amorphous InGaZnO4, Zn atom (bonded to 4 O; 3.71 Å from the defect) at an O vacancy holding two H (charge +2; as one H on metal and a hydroxyl; the missing O was bonded to 2 In, 1 Ga and 1 Zn; nearest metals Ga at 2.0 Å, In at 2.2 Å, Zn at 2.5 Å, In at 2.5 Å and Zn at 3.2 Å) by r²SCAN (remark: not checked against measurements; a learned potential made the glass; without the cell's charged background, about 0.2 eV higher per unit of positive charge; with the core hole its sign may differ) -> initial-state Zn 1s core-level binding energy shift relative to the Zn average in the defect-free film 0.43 eV, initial-state zinc 1s core-electron binding energy minus that of the same atom without the defect 0.06 eV